Computed values

| crystal | space group | system | theory | result |
|---|---|---|---|---|
| niobium | - | -2% uniaxial strain along [110] | GFN1-xTB (tight binding) | strain energy 1.985 meV atom⁻¹; longitudinal stress in uniaxial tension (+) or compression (−) -2.096 GPa |
| rock-salt calcium sulfide | - | +1.6% biaxial strain in the (111) plane, other dimensions held | DFT-PBEsol | strain energy 4.986 meV atom⁻¹; avg. in-plane stress (+ = tension) 2.185 GPa |
| rutile tin dioxide | - | -2.4% biaxial strain in the (001) plane | rigid-ion Morse (force field) | strain energy 18.29 meV atom⁻¹; avg. in-plane stress (+ = tension) -10.54 GPa |
| gallium arsenide | - | -3% biaxial strain in the (111) plane | PET-OMat-S (machine-learned potential) | strain energy 19.57 meV atom⁻¹; avg. in-plane stress (+ = tension) -4.647 GPa |
| antifluorite magnesium silicide | - | +1.6% uniaxial strain along [111], other dimensions held | DFT-PBEsol | strain energy 1.853 meV atom⁻¹; longitudinal stress in uniaxial tension (+) or compression (−) 1.760 GPa |
| rhombohedral zinc germanium nitride | R$\bar{3}$m, No. 166 | -1% biaxial strain in the (0001) plane | MACE-MPA-0 (machine-learned potential) | strain energy 2.865 meV atom⁻¹; avg. in-plane stress (+ = tension) -4.609 GPa |
| SiSn | P-6m2 | -2.4% biaxial strain in the (0001) plane, other dimensions held | GFN1-xTB (tight binding) | strain energy 15.79 meV atom⁻¹; avg. in-plane stress (+ = tension) -4.091 GPa |
| SiGe | Pmma | -1.5% biaxial strain in the (001) plane, other dimensions held | DFT-PBEsol | strain energy 5.980 meV atom⁻¹; avg. in-plane stress (+ = tension) -3.073 GPa |
| fluorite-type strontium chloride | - | +1% biaxial strain in the (110) plane, other dimensions held | DFT-PBEsol | strain energy 1.114 meV atom⁻¹; avg. in-plane stress (+ = tension) 0.814 GPa |
| NaCl-type calcium telluride | - | -3% biaxial strain in the (111) plane | vdW-DF | strain energy 13.46 meV atom⁻¹; avg. in-plane stress (+ = tension) -2.304 GPa |
| cubic zinc oxide | F$\bar{4}$3m, No. 216 | +1% biaxial strain in the (111) plane | PBE+D4+U | strain energy 1.528 meV atom⁻¹; avg. in-plane stress (+ = tension) 2.747 GPa |
| zinc-blende InP | F-43m | -1.5% biaxial strain in the (001) plane, other dimensions held | GFN1-xTB (tight binding) | strain energy 5.709 meV atom⁻¹; avg. in-plane stress (+ = tension) -2.376 GPa |
| trigonal Al2 As1 P1 | P3m1, No. 156 | +2.4% biaxial strain in the (11-20) plane | GFN1-xTB (tight binding) | strain energy 9.990 meV atom⁻¹; avg. in-plane stress (+ = tension) 3.044 GPa |
| B2 CoAl | Pm-3m | -0.8% biaxial strain in the (001) plane | EAM (force field) | strain energy 0.150 meV atom⁻¹; avg. in-plane stress (+ = tension) -0.128 GPa |
| tetragonal Si5 Sn1 | I$\bar{4}$m2, No. 119 | -1.5% biaxial strain in the (001) plane | DFT-PBEsol | strain energy 4.690 meV atom⁻¹; avg. in-plane stress (+ = tension) -2.256 GPa |
| C | Fd-3m | -0.8% biaxial strain in the (001) plane | AIREBO (force field) | strain energy 2.777 meV atom⁻¹; avg. in-plane stress (+ = tension) -10.03 GPa |